DFT results

DFT-PBEsol gives Cr$_{W}$ (3-fold site) in Nb$_2$WAlC$_2$ [#156] (1/8 substitution) (remark: doubtful: the cells may differ in a second way, such as a distortion that only some of them made, so their differences needn't come from the stated change) a DOS within ~0.4 eV of E$_F$ of 0.423 states/eV per atom. rMS-RPBEl gives Ca$_2$RhAl$_3$ [#166] a DOS within ~0.4 eV of E$_F$ of 0.492 states/eV per atom. hybrid DFT (HSE06) predicts that C$_{i}^{×}$ in Sc$_2$NiIn [#123] (32-atom supercell) has a DOS within ~0.4 eV of E$_F$ of 0.365 states/eV per atom. HISS predicts that Nb$_{Ta}$ in Ta$_4$Mo$_5$ [#139] (1/12 substitution) has a DOS within ~0.4 eV of E$_F$ of 0.533 states/eV per atom. rVV10 gives Si substituting for As in AsP3 [R3m] (1 in 16) a DOS within ~0.4 eV of E$_F$ of 0.163 states/eV per atom. hybrid DFT (HSE06) predicts that Hf$_{Al}$ in B8 AlAs (1/18 substitution) (remark: doubtful) has a DOS within ~0.4 eV of E$_F$ of 0.088 states/eV per atom. DFT (r2SCAN) predicts that W substituting for Mo (8-fold site) in Mo5Ge3C [P63/mcm] (1 in 20) has a DOS within ~0.4 eV of E$_F$ of 0.689 states/eV per atom. r2SCAN+D3(BJ) gives Ga$_{Zn}$ (next to 4 Al, 4 Ta and 4 Zn) in Ta$_2$Zn$_3$Al$_3$ [#47] (1/12 substitution) a DOS within ~0.4 eV of E$_F$ of 0.316 states/eV per atom. DFT-PBEsol gives La$_5$Ir$_2$Sn [#69] a DOS within ~0.4 eV of E$_F$ of 0.940 states/eV per atom. DFT (r2SCAN) predicts that Pt$_5$AlSi [#123] has a DOS within ~0.4 eV of E$_F$ of 0.414 states/eV per atom. hybrid DFT (HSE06) predicts that P$_{Co}^{×}$ in SrCo$_2$GeP [#107] (25-atom supercell) has a DOS within ~0.4 eV of E$_F$ of 0.303 states/eV per atom. DFT-PBEsol gives a neutral Si-on-Mg antisite in MgNiSi [I4/mmm] (30-atom cell) a DOS within ~0.4 eV of E$_F$ of 0.469 states/eV per atom. DFT-PBEsol gives C$_{i}^{×}$ in MnHfAs$_2$ [#164] (32-atom supercell) a DOS within ~0.4 eV of E$_F$ of 0.540 states/eV per atom, a spin polarization near E$_F$ of -11.56 % and a maximum site-projected spin moment of 3.327 μB. DFT-PBEsol predicts that Ru substituting for Co in TiMnCo4 [F-43m] (1 in 16) has a DOS within ~0.4 eV of E$_F$ of 1.198 states/eV per atom, a spin polarization near E$_F$ of -34.71 %, a net spin magnetisation per cell of 29.97 μB and a maximum site-projected spin moment of 3.393 μB. DFT-PBEsol predicts that Au$_{Pd}$ (next to 5 Al and 7 Pd) in Pd$_5$Al$_3$ [#55] (1/20 substitution) has a DOS within ~0.4 eV of E$_F$ of 0.343 states/eV per atom. WC gives Sn$_{Al}$ (next to 4 N) in Al$_5$N$_4$As [#8] (1/15 substitution) a DOS within ~0.4 eV of E$_F$ of 0.080 states/eV per atom. DFT-PBEsol gives Ni$_{Pt}$ in TaPt [#129] (1/16 substitution) a DOS within ~0.4 eV of E$_F$ of 0.508 states/eV per atom. DFT (r2SCAN) predicts that Cu substituting for Ag in RhCo3PtAg [Cm] (1 in 6) has a DOS within ~0.4 eV of E$_F$ of 0.814 states/eV per atom, a spin polarization near E$_F$ of -62.92 %, a net spin magnetisation per cell of 42.95 μB and a maximum site-projected spin moment of 2.143 μB. r2SCAN+rVV10+SOC predicts that Zn$_{Ni}$ in La$_6$NiSn$_2$ [#225] (1/4 substitution) has a DOS within ~0.4 eV of E$_F$ of 0.999 states/eV per atom. DFT (r2SCAN) gives a neutral O interstitial in SrPd6Si4 [P-6m2] (33-atom cell) a DOS within ~0.4 eV of E$_F$ of 0.342 states/eV per atom. r2SCAN+rVV10 gives SnGe$_5$ [#115] a DOS within ~0.4 eV of E$_F$ of 0.049 states/eV per atom. DFT-PBEsol predicts that Hf$_{Ti}$ in Ti$_4$TaN$_4$ [#87] (1/16 substitution) has a DOS within ~0.4 eV of E$_F$ of 0.420 states/eV per atom. DFT-PBEsol gives Y$_{Gd}$ (15-fold site) in Gd$_2$Ni$_{12}$As$_7$ [#174] (1/4 substitution) a DOS within ~0.4 eV of E$_F$ of 0.607 states/eV per atom, a spin polarization near E$_F$ of -5.98 %, a net spin magnetisation per cell of 21.23 μB and a maximum site-projected spin moment of 6.979 μB. DFT-PBEsol predicts that a neutral Mn-on-Co antisite (next to 3 Ga and 5 Mn) in Mn2Co3Ga [P-3m1] (36-atom cell) (remark: doubtful) has a DOS within ~0.4 eV of E$_F$ of 0.679 states/eV per atom, a spin polarization near E$_F$ of 71.25 %, a net spin magnetisation per cell of 46.01 μB and a maximum site-projected spin moment of 2.675 μB.